compound  symmetry  case  functional  result  experimental value
(001)-oriented RuGeSi surface  P4/nmm, no. 129  5.4 Å thick film  LDA  electronic density of states near the Fermi level (within about 0.2 eV) 0.512 states/eV per atom  -
(001)-oriented NiMoB2 surface  Pnma, no. 62  4.5 Å thick film  LDA  vacuum work function 4.9 eV  -
SrSn2Te3  P-3m1  (11-20) surface, 6.8 Å film  HISS  theoretical bandgap 0.6 eV  -
LiNbO3-type TiMgO3  R3c, no. 161  Mn atom occupying a Ti lattice site (MnTi), 12.5% Mn doping  PBEsol  theoretical largest eigenvalue gap in the neighborhood of the Fermi level 1.848 eV; theoretical gap between the highest occupied and lowest unoccupied levels 1.848 eV  undoped TiMgO3 (R-3): band gap 3.7 eV (298 K)
(11-20)-oriented NiInO3 surface  R3c, no. 161  7.8 Å thick film  r²SCAN+rVV10  largest single-site spin moment (m_max) 1.056 μ_B  -
SnAuPd2  P4/mmm, no. 123  -  HSE06  electronic density of states near the Fermi level (within about 0.4 eV) 0.408 states/eV per atom  -
rhombohedral EuOF  -  -  PET-OMat-S (machine-learned potential)  average volume per atom 15 Å3/atom  -
(010)-oriented IrTe5 surface  C2/m, no. 12  4.1 Å thick film  r2SCAN  vacuum work function 4.4 eV  -